Computed values

## AlN, germanium substituting for aluminum adjacent to beryllium substituting for aluminum, charge -1, spin 1/2, about Cs symmetry, nucleus: Ge with 4 N at 1.95 to 2.00 Å, part of the defect and with the most spin
DD-PBE0 on HSE06 geometries results
remark: this charge is never the stable one
Voronoi spin population of the atom: 0.267 electrons